Calculated properties

compound  space group  case  functional  remark  result
Cd3STe2  P3m1  -  RS-DDH  -  calculated largest energy gap near the Fermi level 1.019 eV; calculated E<sub>LUMO</sub> − E<sub>HOMO</sub> 1.019 eV
sodium silver sulfide NaAg<sub>3</sub>S<sub>2</sub>  Fd-3m  gold substituting for silver, 1 in 12  HSE  -  calculated largest energy gap near the Fermi level 1.813 eV; calculated E<sub>LUMO</sub> − E<sub>HOMO</sub> 1.813 eV
sodium lithium rhodium hydride Na<sub>2</sub>LiRhH<sub>6</sub>  P-3m1  -  DD-r2SCANH  -  calculated largest energy gap near the Fermi level 5.366 eV; calculated E<sub>LUMO</sub> − E<sub>HOMO</sub> 5.366 eV
AlSeO4F  P-1  neutral F vacancy, 28-atom cell  HSE  doubtful: the cell, or its vacuum, may be too small for this result  calculated largest energy gap near the Fermi level 1.999 eV; calculated E<sub>LUMO</sub> − E<sub>HOMO</sub> 1.999 eV; maximum local spin moment 0.313 Bohr magnetons